crystal  space group  method  result
tetragonal TiPd2Cu  I4/mmm  PET-OMat-S (machine-learned potential)  elastic tensor component C44 92.17 GPa; Voigt-Reuss-Hill Poisson ratio ν_VRH 0.307; vL (polycrystal) 5.179 km/s; transverse acoustic velocity vT in polycrystalline form 2.734 km/s; Debye temperature from elastic constants 374.0 K
cubic Ca2AgIn  Fm-3m  GGA-PBEsol  elastic tensor component C44 33.78 GPa; ħω_p (directional average) 5.485 eV; product of resistivity and electron mean free path, averaged over directions 11.79 10⁻¹⁶ Ω m²; Voigt-Reuss-Hill Poisson ratio ν_VRH 0.298; vL (polycrystal) 3.693 km/s; transverse acoustic velocity vT in polycrystalline form 1.980 km/s
trigonal Y3Sc2GaN6  P3m1  PET-OMat-S (machine-learned potential)  elastic tensor component C44 76.74 GPa; Voigt-Reuss-Hill Poisson ratio ν_VRH 0.309; vL (polycrystal) 6.961 km/s; transverse acoustic velocity vT in polycrystalline form 3.662 km/s; Debye temperature from elastic constants 521.0 K
trigonal GaAl2BAs4  P3m1  GFN1-xTB (tight binding)  elastic tensor component C44 25.61 GPa; Voigt-Reuss-Hill Poisson ratio ν_VRH 0.320; Vickers hardness predicted by an empirical model 4.898 GPa; vL (polycrystal) 5.225 km/s; transverse acoustic velocity vT in polycrystalline form 2.686 km/s; Debye temperature from elastic constants 329.7 K
trigonal HgZn3Se4  P3m1  PET-OMAD-S (machine-learned potential)  elastic tensor component C44 19.51 GPa; Voigt-Reuss-Hill Poisson ratio ν_VRH 0.325; vL (polycrystal) 3.760 km/s; transverse acoustic velocity vT in polycrystalline form 1.916 km/s; Debye temperature from elastic constants 221.9 K
CaLaRh2  P4/mmm  PET-OMat-S (machine-learned potential)  elastic tensor component C44 15.23 GPa; Voigt-Reuss-Hill Poisson ratio ν_VRH 0.372; vL (polycrystal) 3.654 km/s; transverse acoustic velocity vT in polycrystalline form 1.651 km/s; Debye temperature from elastic constants 198.2 K
tetragonal PtNiSi  P4_2/mmc  MACE-MPA-0 (machine-learned potential)  elastic tensor component C44 53.62 GPa; Voigt-Reuss-Hill Poisson ratio ν_VRH 0.365; vL (polycrystal) 4.716 km/s; transverse acoustic velocity vT in polycrystalline form 2.176 km/s; Debye temperature from elastic constants 301.1 K
rhombohedral Ga2B2P3Sb  R3m  PET-OMAD-S (machine-learned potential)  elastic tensor component C44 52.24 GPa; Voigt-Reuss-Hill Poisson ratio ν_VRH 0.244; Vickers hardness predicted by an empirical model 9.043 GPa; vL (polycrystal) 6.254 km/s; transverse acoustic velocity vT in polycrystalline form 3.639 km/s; Debye temperature from elastic constants 465.2 K